Simulation summary

Au5Cu6Zn (Immm), (001) surface, 17.7 Å film | r²SCAN+D4 | surface energy per unit area 1.50 J m⁻²
Ge2SnTe4 (C2/m), (110) surface, 11.6 Å film | PBEsol | surface energy per unit area 0.28 J m⁻²
Mg4ZnIn5(110) surface (#123), 8.9 Å thick | r²SCAN+SOC (remark: doubtful: it includes the strain energy of another functional's geometry) | surface energy per unit area 0.62 J m⁻²
MgPd5Ag4(110) surface (#123), 6.7 Å thick | HISS (remark: doubtful: it includes the strain energy of another functional's geometry) | surface energy per unit area 1.11 J m⁻²
Ga3Al2P4Sb(010) surface (#44), 7.9 Å thick | r²SCAN+SOC (remark: doubtful: it includes the strain energy of another functional's geometry) | surface energy per unit area 0.82 J m⁻²
Hg2SeTe(110) surface (#31), 12.0 Å thick | PBEsol | surface energy per unit area 0.28 J m⁻²
V11Fe (Immm), (001) surface, 12.4 Å film | HSE06 (remark: doubtful: it includes the strain energy of another functional's geometry) | surface energy per unit area 2.81 J m⁻²
ThTlTe2Br (P21/m), (110) surface, 8.0 Å film | r2SCAN | surface energy per unit area 0.38 J m⁻²
ZrVGe(001) surface (#139), 7.2 Å thick | PBEsol | surface energy per unit area 1.87 J m⁻²
Fr2PtH2 (I4/mmm), (100) surface, 8.8 Å film | PBEsol | surface energy per unit area 0.40 J m⁻²
RbGaP(010) surface (#12), 7.9 Å thick | rMS-RPBEl (remark: doubtful: it includes the strain energy of another functional's geometry) | surface energy per unit area 0.22 J m⁻²
SrSn5(010) surface (#71), 10.4 Å thick | LDA (remark: doubtful: it includes the strain energy of another functional's geometry) | surface energy per unit area 0.78 J m⁻²
Tl2Pb2Se3(110) surface (#12), 8.2 Å thick | PBEsol | surface energy per unit area 0.30 J m⁻²
TiNi4Cu3(100) surface (#139), 7.3 Å thick | HSE06 (remark: doubtful: it includes the strain energy of another functional's geometry) | surface energy per unit area 1.92 J m⁻²
V2S3 (R-3c), (11-20) surface, 8.4 Å film | PBEsol | surface energy per unit area 1.06 J m⁻²
InGa4PAs4 (R3m), (11-20) surface, 8.1 Å film | vdW-DF3-opt1 (remark: doubtful: it includes the strain energy of another functional's geometry) | surface energy per unit area 0.68 J m⁻²